CdRh2O4 (#227); the study of doping limits (r²SCAN, against HSE06's band edges); n-type doping limit below the conduction-band bottom: 0.40 eV; p-type doping limit above the valence-band top: -1.10 eV
GeIrTe (Pbca); the study of doping limits (r²SCAN, against HSE06's band edges); n-type doping limit below the conduction-band bottom: -0.59 eV; p-type doping limit above the valence-band top: -0.22 eV